Gd2O3 (Ia-3) by B3LYP → a-axis lattice constant 10.897 angstrom [expt.: a = 10.813 Å]
eta-TiNi3 by AM05 → a-axis lattice constant 5.032 angstrom, cell length c 8.208 angstrom [expt.: a = 5.09, c = 8.29 Å (DO24)]